* GaN (P63mc) with P on 2.78% of the N sites (1.2×10²¹ cm⁻³), periodic array of neutral dopants, at the undoped r2SCAN lattice, no spin-orbit coupling: HSE06 on r2SCAN geometries (remark: not checked against measurements) doping-induced conduction band edge shift (aligned at the host cores) 0.076 eV, spectral weight retained by the conduction band edge 96 %, P-projected weight of the conduction-band edge 1.0 %